DFT results

Formula & Space group & Case & Functional & Remark & Highest phonon wavenumber at q = 0 (without LO–TO splitting) [cm-1] \\
\hline
ordered Ba0.5Sr0.5Al4 & Cmmm & +1.6% uniaxial strain along [100] & SevenNet-0 (machine-learned potential) & without LO-TO splitting & 295 \\